When the reaction O-H* + O-SiHCl2* → (O)2SiHCl* + HCl (later ligand exchange; following O-H* + SiHCl3 → O-SiHCl2* + HCl; the grafted Si is bonded to one O of the surface) on amorphous SiO<sub>2</sub> with an areal OH density of 4.1 groups/nm² (1.45 nm² cell) is calculated with rev-vdW-DF2//r²SCAN+rVV10 (remark: not checked against measurements; one patch of a glass that a learned potential made), the reaction energy (to the separated products) is 0.32 eV, the reaction energy (to the adsorbed products, before desorption) is -0.02 eV and the desorption energy of the gaseous product is 0.34 eV. We ran HSE06 on r²SCAN geometries on a Zn atom (bonded to 4 O; 3.76 Å from the defect) at an O vacancy (charge 0; the missing O was bonded to 1 In and 2 Ga; nearest metals Ga at 1.4 Å, Ga at 1.5 Å, In at 2.3 Å, In at 3.3 Å and In at 3.7 Å) in a-InGaZnO<sub>4</sub> (cooling rate 270 K/ps) (remark: such values missed their lab check; a learned potential made the glass; includes a lasting rearrangement of the glass) and found that its quadrupole coupling C_Q of ⁶⁷Zn is 24.2 MHz. When C<sub>2</sub>H<sub>4</sub>-adsorbed hydroxylated m-HfO<sub>2</sub> (-111) surface, 2.3 bridging and 2.3 terminal OH groups/nm² (coverage 0.76 per nm², intact) is calculated with ωB97M-V//r²SCAN+rVV10 (remark: not checked against measurements), the adsorption energy (negative if bound) is -0.61 eV. When the reaction Ru(C2H5)Cp(CO)2* → Ru(C2H4)Cp(CO)2* + H* on Ru(10-15) is calculated with harmonic transition-state theory on optB88-vdW//rev-vdW-DF2 (remark: the same calculation in rev-vdW-DF2 missed its lab check on barriers), the log10 of the forward rate constant in s⁻¹ (200 °C) is 0.5, the log10 of the forward rate constant in s⁻¹ (300 °C) is 2.6, the log10 of the forward rate constant in s⁻¹ (400 °C) is 4.0, the log10 of the backward rate constant in s⁻¹ (300 °C, per site at unit coverages) is -10.3 and the log10 of the reaction probability per collision from the gas (300 °C) is 0.0. We ran r²SCAN ΔSCF on Sb at a substitutional site adjacent to an interstitial Cl atom (Sb<sub>Si</sub>–Cl<sub>i</sub>) in diamond cubic silicon [#227] (charge 0, atom: Cl with 1 Si at 2.08 Å and 1 Sb at 2.69 Å, part of the defect) (remark: such values missed their lab check, which had only other elements; one k-point can split like atoms by about 0.3 eV) and found that its core-level Cl 2p binding-energy shift (relative to interstitial Cl at charge +1) is -1.47 eV, its initial-state part of the Cl 2p shift (relative to interstitial Cl at charge +1) is -1.51 eV and its final-state (screening) part of the Cl 2p shift (relative to interstitial Cl at charge +1) is 0.04 eV.